Calculated properties

Compound & Case & Functional & Remark & Harmonic wavenumber [cm^-1] \\
\hline
α-cristobalite SiO2(101) with 4.9 single silanols per nm² & band of the bend of OH bonded to Hf and Si (one mode per cell) at the reacting site after the step Ga-O-H* + HfCl4 → Ga-O-HfCl3* + HCl (earlier: GaMe3 binds at O-H and loses Me as CH4, then H2O replaces the grafted group's Me with OH, releasing CH4 (twice)), 1.6 nm² cell & rev-vdW-DF2 & such values missed their lab check in r2SCAN+rVV10; the product may have lower forms & 1043 \\